{"compound": "MgRh2Zn2", "space_group": "P4/mbm", "system": "(100) surface, 10.3 Å film", "method": "HSE06", "work function Φ [eV]": 4.05}